crystal	symmetry	system	functional	remark	defect formation energy [eV]
WMoSe4	P-6m2, No. 187	neutral antisite W on the Se sublattice (next to 3 Mo), 24-atom cell, from the pure elements	vdW-DF-cx	doubtful: it includes the strain energy of another functional's geometry	5.8
Cu3Au-type HfRh3	-	neutral antisite Hf on the Rh sublattice, 32-atom cell, Hf-rich	PBEsol	-	-0.9
Ag2Al5	R-3m, No. 166	neutral N in an interstitial position, 28-atom cell, Ag-rich	PBEsol	-	-0.9
Hf2ZrS6	P-3m1, No. 164	neutral Zr vacancy, 36-atom cell, from the pure elements	PET-OMat-S (machine-learned potential)	doubtful: it includes the strain energy of another functional's geometry	8.9
Ga2Al2AsSb3	R3m, No. 160	neutral Sb vacancy (site 3 of 3), 32-atom cell, from the pure elements	r2SCAN	doubtful: it includes the strain energy of another functional's geometry	3.5
LaAuAl3	I4mm, No. 107	neutral Au vacancy, 25-atom cell, from the pure elements	PBE+D3	doubtful: it includes the strain energy of another functional's geometry	2.6
ScAlO3	R3c	neutral O vacancy, 70-atom cell, from the pure elements	r2SCAN	-	7.1
Ga3AlN4	P-43m, No. 215	neutral antisite Ga on the Al sublattice, 32-atom cell, from the pure elements	PBEsol	-	1.8